Computed values

We ran r²SCAN on r²SCAN+rVV10 geometries on a W atom (in Cl4W; bonded to 4 Cl, and to 3 Pt of the surface) of the adsorbed product of the step WCl5 → WCl4* + Cl* on Pt(111) (clean surface) (θ = 0.94 nm⁻²) (remark: the program warned about the relaxation's electronic state; the product may have lower forms) and found that its Bader charge on W in the ground state is 1.96 e, its Bader atomic charge q(W) in the core-hole final state, hole charge counted is 1.47 e and its number of electrons gained by the adsorbate on core-hole formation from Bader analysis, which overestimates the charge transfer is 1.26.

When Be on Al's site next to O on N's site in wurtzite AlN (P63mc) (charge 0, Cs symmetry) is calculated with DFT (r2SCAN), the mean separation of the defect's beryllium atom from 3 neighbouring nitrogen atoms is 1.723 Å, the mean separation of the defect's oxygen atom from 3 neighbouring aluminum atoms is 1.852 Å and the net μ$_{spin}$ is 0 Bohr magnetons.